monoclinic MgSi2O5(111) slab (C2/c) by r2SCAN → ionization energy 7.95 eV
wolframite-type MgMoO4(010) slab (P2/c) by r2SCAN+rVV10 → ionization energy 7.16 eV
monoclinic Sr3MgTa2O9(10-1) slab (P2_1/c) by r2SCAN → ionization energy 4.37 eV
tetragonal CsNaCa2Re2O10(001) slab (P4/nmm) by r2SCAN → ionization energy 4.59 eV
tetragonal LuOF(101) slab (P4/nmm) by r2SCAN → ionization energy 6.36 eV
AlN (Cmc21), (010) surface by r2SCAN → ionization energy 5.90 eV; vs lab value: AlN (P63mc): ionisation energy 9.5 eV (air-exposed epitaxial film, unchanged after sputter and anneal, synchrotron ARUPS)
trigonal Al2WO6(0001) slab (P-31m) by r2SCAN → ionization energy 9.25 eV
orthorhombic In2Al3P5(100) slab (Cmc2_1) by r2SCAN → ionization energy 5.54 eV
monoclinic AlMo3Si2ON8H3(010) slab (Cm) by r2SCAN+D4 → ionization energy 4.78 eV
TlSe-type TlInSe2(110) slab by r2SCAN → ionization energy 4.75 eV
Ca2BiVO6 (Cmc21), (130) surface by r2SCAN → ionization energy 5.12 eV
trigonal TlPa2O6(0001) slab (P-3m1) by r2SCAN+rVV10 → ionization energy 6.02 eV
monoclinic Bi2AsS2(20-1) slab (C2/m) by r2SCAN+rVV10 → ionization energy 4.25 eV
K2Zn3Se4 (Ibam), (001) surface by r2SCAN → ionization energy 3.12 eV
trigonal BiCu2SbS4(11-20) slab (P3m1) by r2SCAN+D4 → ionization energy 4.68 eV
InSeF (C2/m), (100) surface by r2SCAN+rVV10 → ionization energy 6.24 eV
tetragonal BeCoAlO4(001) slab (P4_122), non-spin-polarized by r2SCAN → ionization energy 5.53 eV
rhombohedral PrWN3(11-20) slab (R3c) by r2SCAN (remark: 4f levels left out) → ionization energy 5.48 eV
trigonal SnP(0001) slab (P-3m1) by r2SCAN+rVV10 → ionization energy 5.11 eV
monoclinic Bi3AsTe3(101) slab (P2_1/m) by r2SCAN+rVV10 → ionization energy 4.86 eV
monoclinic CuCdAlTe3(010) slab (Cm) by r2SCAN+rVV10 → ionization energy 5.08 eV
Ca4Ru6O19 (I23), (100) surface by r2SCAN → ionization energy 5.57 eV
TiNbV2O9Cl (P4/n), (001) surface by r2SCAN+U+rVV10 → ionization energy 8.52 eV
monoclinic CuIrTe4(100) slab (P2_1/c) by r2SCAN+rVV10 → ionization energy 4.48 eV
Mg2TlSn2As5 (C2221), (100) surface by r2SCAN+rVV10 → ionization energy 3.78 eV
rhombohedral PbSbTeSeI(0001) slab (R-3m) by r2SCAN+rVV10 → ionization energy 5.59 eV
orthorhombic Ca3Mo2O9(001) slab (Pnma) by r2SCAN → ionization energy 6.99 eV
orthorhombic GaAlSe3(001) slab (Pnma) by r2SCAN+rVV10 → ionization energy 6.09 eV
CuAu-ordered CuAlSe2(001) slab (P-4m2) by r2SCAN+rVV10 → ionization energy 4.84 eV
orthorhombic CsCuZrSe2S(010) slab (Cmcm) by r2SCAN → ionization energy 1.74 eV
hexagonal Zn3BeTe4(10-10) slab (P6_3mc) by r2SCAN+rVV10 → ionization energy 5.39 eV
KBiTe2 (R-3m), (10-14) surface by r2SCAN+rVV10 → ionization energy 4.84 eV